Compound & Space group & System & Functional & Result \\
\hline
Cu & Fm3̄m & ordered alloy with Te on 1 of 16 Cu sites, Cu₁₅Te cell with Im-3m symmetry, no net charge & r2SCAN meta-GGA & mean lattice constant a (of the host's cell) 3.659 Å \\
Ru & P63/mmc & ordered alloy with Ir on 1 of 16 Ru sites, neutral Ru15Ir cell of symmetry P-6m2 & r2SCAN meta-GGA & mean lattice constant a (of the host's cell) 2.705 Å; mean lattice constant c (of the host's cell) 4.268 Å \\